## amorphous InGaZnO4 of low density (4.75 g/cm³), O atom (bonded to 1 In, 1 Ga and 1 Zn; 3.54 Å from the defect) at interstitial H (charge -1; as H on metal; nearest metals Ga at 1.6 Å, Zn at 2.1 Å, Ga at 3.2 Å, Zn at 3.4 Å and In at 3.7 Å)
DFT-r2SCAN results
remark: such values missed their lab check; a learned potential made the glass; usually not the lowest form at this charge
¹⁷O quadrupolar coupling constant C_Q: 4.62 MHz
quadrupole asymmetry parameter η: 0.62